Ag2 Ba1 Se2 Si1 Te2 (space group C2), substitutional bismuth on the selenium site, 1/8 substitution
functional: optB86b-vdW
remark: doubtful: it includes the strain energy of another functional's geometry
substitution energy: 1.88 eV

intermetallic CaMg₈ (space group I4/mmm), substitutional cadmium on the magnesium site (next to 1 Ca and 11 Mg), 1/24 substitution
functional: HSE06
density of states within about 0.4 eV of the Fermi level: 0.413 states/eV per atom

Hf1 P1 Te1 (space group C2/m), neutral native phosphorus interstitial, 30-atom supercell
functional: r2SCAN
largest shift of a host atom: 0.156 Å

Mg3Y2Si3N8 (space group Pm), neutral N vacancy (site 4 of 6), 32-atom cell
functional: r²SCAN+D3(BJ)
computed widest gap near the Fermi level: 0.786 eV
computed gap between filled and empty levels: 0.000 eV

ordered In₀.₅Al₀.₅P (space group Aem2), substitutional lead on the indium site (site 1 of 2), 1/8 substitution
functional: r²SCAN+rVV10+SOC
substitution energy: 1.83 eV

H1 K2 S4 Sb1 Zn1 (space group P1̄), substitutional strontium on the potassium site (9-fold site), 1/8 substitution
functional: PET-MAD-S 1.6 (machine-learned potential)
substitution energy: -1.32 eV

As1 Ga1 In4 P4 (space group I4̄m2), substitutional sulfur on the phosphorus site (next to 4 In), 1/12 substitution
functional: r2SCAN
lattice constant a: 4.153 Å
lattice constant c: 29.44 Å
mean distance from the doped site to its 4 nearest neighbours: 2.634 Å
change in volume per atom: 1.116 %

Mg3Cd4S6Se (space group Cm), Cl substituting for S (site 2 of 6), 1 in 12
functional: BLYP
remark: doubtful: it includes the strain energy of another functional's geometry
substitution energy: 0.65 eV